Simulation summary

| Compound | Space group | Case | Functional | Remark | Result |
|---|---|---|---|---|---|
| iridium interstitial in amorphous ZrO<sub>2</sub> | - | charge +2, Fermi level at mid-gap, mean over cells' lowest sites | r2SCAN+rVV10 on r2SCAN geometries | not checked against measurements; a learned potential made the glass | dissolution energy relative to bulk Ir 2.52 eV; E<sub>sol</sub> vs. isolated Ir atom -5.06 eV |
| Sb atom inserted into amorphous SiBCN containing 8% H | - | charge +1, Fermi level at mid-gap, mean over cells' lowest sites | DD-PBE0 on r2SCAN geometries | not checked against measurements; the glass is a bond-switching model; the guest binds to a flaw of the glass in some cells; the glass settled further in some cells; charge or spin leaves the guest in some cells; an electronic state is unsure | E<sub>sol</sub> vs. isolated Sb atom -0.74 eV |
| cubic W | #223 | substitutional Ti atom, the lowest of the inequivalent sites | RPBE on r2SCAN geometries | not checked against measurements | dissolution energy of Ti, referenced to bulk Ti -0.40 eV |
| Pd2Si | P-62m | Sb on Si's site, the lowest of the inequivalent sites, rich limits set by the pure elements or spontaneous vacancies, ignoring other compounds | RPBE on r2SCAN geometries | not checked against measurements | heat of solution of bulk antimony at the Pd-rich limit -1.23 eV; heat of solution of bulk antimony at the Si-rich limit 0.76 eV |
| tetragonal TiAlN<sub>2</sub> | #141 | substitutional Re on the Al site, an ordered alloy | PBEsol on r2SCAN geometries | not checked against measurements | Re impurity formation energy, referenced to bulk Re and bulk Al 2.43 eV |
| hexagonal Ti<sub>5</sub>Si<sub>3</sub> | #193 | substitutional Fe on the Si site, rich limits set by the pure elements or spontaneous vacancies, ignoring other compounds | PBEsol on r2SCAN geometries | not checked against measurements | heat of solution of bulk iron at the Ti-rich limit 0.13 eV; heat of solution of bulk iron at the Si-rich limit 2.37 eV |
| Si<sub>52</sub>N<sub>56</sub>H<sub>16</sub> supercell representing Si-rich amorphous SiN:H with 13 at% H | - | one Ar atom, at one cell's lowest site, centred 2.39 Å from the nearest atom of the undisturbed glass, closest contact Ar to H 2.58 Å | r2SCAN+rVV10 | not checked against measurements; the glass is a bond-switching model | solution energy (relative to the free gas, negative if bound) -0.09 eV; zero-point energy correction to the solution energy 0.01 eV |
| HfC | Fm-3m | interstitial W | r2SCAN | not checked against measurements | dissolution energy of W, referenced to bulk W 10.00 eV |
| iridium interstitial in amorphous Y<sub>2</sub>O<sub>3</sub> | - | charge 0, mean over cells' lowest sites | PBEsol on r2SCAN geometries | not checked against measurements; a learned potential made the glass | dissolution energy relative to bulk Ir 2.78 eV; E<sub>sol</sub> vs. isolated Ir atom -5.60 eV |
| hexagonal Ti<sub>2</sub>AlN | #194 | V_N–C complex, C next to 6 Ti, including the vacancy's formation, C taken from CH4 with release of H2, removed N referred to the pure element | PBEsol on rescaled r2SCAN geometries | not checked against measurements | solution energy without ZPE correction 3.25 eV; solution energy E<sub>sol</sub> with r²SCAN ZPE 2.72 eV |
| iridium interstitial in amorphous HfAl<sub>2</sub>O<sub>5</sub> | - | charge +3, Fermi level at mid-gap, mean over cells' lowest sites | DD-PBE0 on r2SCAN geometries | not checked against measurements; a learned potential made the glass; the glass settled further in some cells | E<sub>sol</sub> vs. isolated Ir atom -2.61 eV |
| titanium interstitial in amorphous Si<sub>4</sub>O<sub>5</sub>N<sub>2</sub> | - | charge 0, mean over cells' lowest sites | r2SCAN+rVV10 on r2SCAN geometries | not checked against measurements; a learned potential made the glass | dissolution energy relative to bulk Ti 0.15 eV; E<sub>sol</sub> vs. isolated Ti atom -4.73 eV |
| hexagonal NbSi<sub>2</sub> | #180 | substitutional Ir on the Si site, rich limits set by the pure elements or spontaneous vacancies, ignoring other compounds | RPBE on r2SCAN geometries | not checked against measurements | heat of solution of bulk iridium at the Nb-rich limit 0.45 eV; heat of solution of bulk iridium at the Si-rich limit 1.24 eV |
| tetragonal NbAl<sub>3</sub> | #139 | substitutional Mg on the Al site, the lowest of the inequivalent sites | RPBE on r2SCAN geometries | not checked against measurements | Mg impurity formation energy, referenced to bulk Mg and bulk Al 0.83 eV |
| cubic RhAl | #221 | substitutional Nb on the Rh site | RPBE on r2SCAN geometries | not checked against measurements | Nb impurity formation energy, referenced to bulk Nb and bulk Rh 2.76 eV |
| hexagonal NbB<sub>2</sub> | #191 | substitutional Bi on the B site | RPBE on r2SCAN geometries | not checked against measurements | Bi impurity formation energy, referenced to bulk Bi and bulk B 11.91 eV |
| orthorhombic TiSi<sub>2</sub> | #63 | substitutional Rh on the Ti site | RPBE on r2SCAN geometries | not checked against measurements | Rh impurity formation energy, referenced to bulk Rh and bulk Ti 1.66 eV |
| cubic OsAl | #221 | substitutional Hf on the Al site, rich limits set by the pure elements or spontaneous vacancies, ignoring other compounds | r2SCAN | not checked against measurements | heat of solution of bulk hafnium at the Os-rich limit -1.33 eV; heat of solution of bulk hafnium at the Al-rich limit -0.44 eV |
| hexagonal TaN | #187 | substitutional Pt on the N site, rich limits set by the pure elements or spontaneous vacancies, ignoring other compounds | r2SCAN | not checked against measurements | heat of solution of bulk platinum at the Ta-rich limit 7.61 eV; heat of solution of bulk platinum at the N-rich limit 10.27 eV |
| cubic RuTi | #221 | V_Ru–N complex, N next to 1 Ru and 4 Ti, including the vacancy's formation, N taken from NH3 with release of H2, removed Ru referred to the pure element | RPBE on rescaled r2SCAN geometries | not checked against measurements | solution energy without ZPE correction 1.92 eV; solution energy E<sub>sol</sub> with r²SCAN ZPE 1.52 eV |
| an extra Ag atom in amorphous GeSe2 | - | charge +1, Fermi level at mid-gap, mean over cells' lowest sites | DD-PBE0 on r2SCAN geometries | not checked against measurements; a learned potential made the glass; the guest binds to a flaw of the glass in some cells; the glass settled further in some cells | E<sub>sol</sub> vs. isolated Ag atom -2.30 eV |
| orthorhombic Mo<sub>2</sub>C | #60 | substitutional Os on the Mo site | RPBE on r2SCAN geometries | not checked against measurements | Os impurity formation energy, referenced to bulk Os and bulk Mo 1.15 eV |
| ZrC | Fm-3m | interstitial W | RPBE on r2SCAN geometries | not checked against measurements | dissolution energy of W, referenced to bulk W 8.44 eV |
| cubic Mo<sub>3</sub>Si | #223 | Na at an interstitial site | RPBE on r2SCAN geometries | not checked against measurements | dissolution energy of Na, referenced to bulk Na 9.44 eV |
| interstitial Ni atom in a-SiC:H with 42% H | - | charge 0, mean over cells' lowest sites | DD-PBE0 on r2SCAN geometries | not checked against measurements; the glass is a bond-switching model | E<sub>sol</sub> vs. isolated Ni atom -2.63 eV |
| Ti2N | P42/mnm | Ir on Ti's site, rich limits set by the pure elements or spontaneous vacancies, ignoring other compounds | PBEsol on r2SCAN geometries | not checked against measurements | heat of solution of bulk iridium at the Ti-rich limit 2.30 eV; heat of solution of bulk iridium at the N-rich limit 0.10 eV |
| W2C | P-31m | Hf on W's site | RPBE on r2SCAN geometries | not checked against measurements | Hf impurity formation energy, referenced to bulk Hf and bulk W -1.32 eV |
| bismuth interstitial in amorphous W<sub>2</sub>C | - | relaxed from the largest voids, mean over sites | RPBE on r2SCAN geometries | not checked against measurements; a learned potential made the glass; an estimate, as the glass settled further at some sites | dissolution energy relative to bulk Bi 4.14 eV |
| nickel interstitial in amorphous La<sub>2</sub>Hf<sub>2</sub>O<sub>7</sub> | - | charge +1, Fermi level at mid-gap, mean over cells' lowest sites | r2SCAN+rVV10 on r2SCAN geometries | not checked against measurements; a learned potential made the glass | dissolution energy relative to bulk Ni 0.88 eV; E<sub>sol</sub> vs. isolated Ni atom -3.96 eV |
| an extra Sb atom in amorphous Zr41Si11N48 | - | relaxed from the largest voids, mean over sites | PBEsol on r2SCAN geometries | not checked against measurements; a learned potential made the glass | dissolution energy relative to bulk Sb 0.49 eV |
| tin interstitial in amorphous HfO<sub>2</sub> | - | charge +2, Fermi level at mid-gap, mean over cells' lowest sites | r2SCAN | not checked against measurements; a learned potential made the glass; the glass settled further in some cells | dissolution energy relative to bulk Sn 0.70 eV; E<sub>sol</sub> vs. isolated Sn atom -2.43 eV |
| an extra W atom in phosphosilicate glass with one P to eight Si | - | charge 0, mean over cells' lowest sites | DD-PBE0 on r2SCAN geometries | not checked against measurements; the glass is a bond-switching model | E<sub>sol</sub> vs. isolated W atom -3.35 eV |